r2SCAN meta-GGA run on Y2Ni8SiGe (Immm), +2% biaxial strain in the (001) plane, other dimensions held finished: density of states within about 0.4 eV of the Fermi level = 0.647 states/eV per atom, energy relative to the unstrained cell = 12.09 meV/atom, mean in-plane stress, positive in tension = 6.832 GPa